Computed values

| crystal | system | functional | remark | reaction energy from total electronic energies [eV] | Gibbs free energy change at 200 °C for gaseous reactants and products each at 1 bar [eV] | Gibbs free energy change at 300 °C for gaseous reactants and products each at 1 bar [eV] | Gibbs free energy change at 400 °C for gaseous reactants and products each at 1 bar [eV] |
|---|---|---|---|---|---|---|---|
| reaction Rh(hfac)(CO)2(g) + 8/7 (CH3)3CNH2(g) → Rh(s) + 45/14 C2H2(g) + 8/7 HCN(g) + 4 CO(g) + 6 HF(g) | hfac: hexafluoroacetylacetonate | RPBE//rev-vdW-DF2 | this method missed its lab check, putting depositions too far uphill | 9.77 | -0.26 | -2.13 | -4.01 |